Simulation summary

- pristine CoSi2(111) terminated by a complete Si–Co–Si triple layer, Cl atom (bonded to Si and Co of the surface) of reacted TiCl4 (split into Cl3Ti (on Co and Si) and Cl (on Co and Si)), 0.91 nm⁻² coverage: r2SCAN ΔSCF on r2SCAN+rVV10 geometries (remark: not checked against measurements; other products may be lower) Cl 2p3/2 CLS vs. Ti-bonded Cl in gas-phase TiCl4 (WF of the adsorbate-free surface added) -1.81 eV, Cl 2p3/2 initial-state shift vs. Ti-bound Cl in TiCl4(g), adsorbate-free surface work function added 0.74 eV, Cl 2p3/2 final-state shift (screening part only) vs. Ti-bonded Cl in TiCl4(g), after adding the adsorbate-free surface work function -2.55 eV